Computed values

r2SCAN meta-GGA run on Nb4CN3 (P3m1), P3m1 ordering, 12% unlike pairs finished: formation energy from the elements = -0.99 eV atom⁻¹
DFT (PBE) run on Ni2P (P-62m), -3.6% uniaxial strain along [0001] finished: calculated band-gap energy = 0.00 eV [experiment: unstrained Ni2P (P-62m): band gap 0 eV (metallic, no gap)]